Calculated properties

According to DFT-r2SCAN, In3 Te4 [R-3m] (remark: on (0001)) has a potential of zero charge (r2SCAN) of 0.35 V and a C_dl (r2SCAN) of 10.9 μF/cm².
At the DFT-r2SCAN level, Pd3 Te4 [R-3m] (remark: on (0001)) shows a potential of zero charge (r2SCAN) of 0.17 V and a C_dl (r2SCAN) of 14.0 μF/cm².